PBEsol ΔSCF on r²SCAN+rVV10 geometries predicts that a surface Hf atom (bonded to 6 O, and to Cl of the adsorbate; 3.2 Å below the adsorbate-free surface's top heavy atom; one of 2 alike) beside reacted WCl6 (split into Cl5W (on Hf and O) and Cl (on Hf)) on a-HfO2 with OH coverage of 6.7 nm⁻² (coverage 0.84 per nm²) (remark: its lab check passed, but had no case like this; one small patch, and a learned potential made the glass; other products may be lower; less sure for a transition metal in a compound) has a binding energy offset of the hafnium 4f7/2 photoemission peak from the substrate's own peak of 0.63 eV.